When PdHfGe(112) surface (#62) is calculated with r2SCAN, the WF is 4.46 eV. When In3Zr10Sb3(10-10) surface (#189) is calculated with r2SCAN, the WF is 4.19 eV. When the (110) surface of AcAl12 (I4/mmm) is calculated with r2SCAN, the WF is 3.43 eV. We ran r2SCAN+rVV10 on Sc3SbTe2(010) surface (#71) and found that its WF is 3.46 eV. When Hf5Ge3(0001) surface (#193) is calculated with r2SCAN, the WF is 3.45 eV. When Sc4CN(100) surface (#12) is calculated with r2SCAN, the WF is 4.42 eV. We ran r2SCAN on Ti5N4(10-14) surface (#164) and found that its WF is 2.95 eV. When VScSi(001) surface (#129) is calculated with r2SCAN+rVV10, the WF is 2.89 eV. We ran r2SCAN on the (231) surface of NiIr4 (I4/m) and found that its WF is 5.14 eV. We ran r2SCAN on PdFe3(331) surface (#225) and found that its WF is 4.32 eV. We ran r2SCAN on the (11-20) surface of LaMg6Zn4 (P-6m2) and found that its WF is 3.42 eV. We ran r2SCAN on Ru5MnSc6(112) surface (#71) and found that its WF is 3.48 eV. When Pd5Sr(21-30) surface (#191) is calculated with LDA, the WF is 4.22 eV. We ran r2SCAN+rVV10 on BiAgTe(001) surface (#12) and found that its WF is 4.70 eV. We ran r2SCAN on ZnNi3(213) surface (#139) and found that its WF is 4.58 eV. When ordered Sc4.5Al1.5N(0001) surface (#164) is calculated with r2SCAN, the WF is 3.84 eV. When GaFeMn(201) surface (#62) is calculated with r2SCAN, the WF is 4.10 eV. When Lu6N5(010) surface (#12) is calculated with r2SCAN, the WF is 2.42 eV. We ran PBEsol on Fe3C-type Pt3Si(031) surface and found that its WF is 5.34 eV. When Sn2GaNb5(411) surface (#140) is calculated with r2SCAN+rVV10, the WF is 4.23 eV. When Tl5Ho4(10-10) surface (#193) is calculated with r2SCAN, the WF is 3.49 eV. We ran r2SCAN on Zn3Ir4Si(114) surface (#139) and found that its WF is 5.06 eV. We ran r2SCAN on OsTi5(100) surface (#65) and found that its WF is 4.47 eV. We ran r2SCAN on zeta-Ti4N3(10-17) surface and found that its WF is 3.36 eV. When the (100) surface of CaSc5Pd6 (Cmmm) is calculated with r2SCAN, the WF is 3.44 eV. We ran r2SCAN on PdTc3(11-20) surface (#194) and found that its WF is 4.39 eV. When AlCo2Pr2(112) surface (#71) is calculated with r2SCAN, the WF is 3.18 eV. We ran r2SCAN+rVV10 on Ag2Th(10-11) surface (#191) and found that its WF is 3.58 eV. We ran r2SCAN on Zr4YN4(100) surface (#87) and found that its WF is 2.67 eV. When the (110) surface of NbSi (Immm) is calculated with r2SCAN, the WF is 4.80 eV. When beta-Sn(100) surface is calculated with r2SCAN+rVV10, the WF is 4.24 eV. In the lab, it shows a work function of 4.4 eV ((100) face). When the (251) surface of Nb4V2Si5 (Ibam) is calculated with r2SCAN, the WF is 4.22 eV.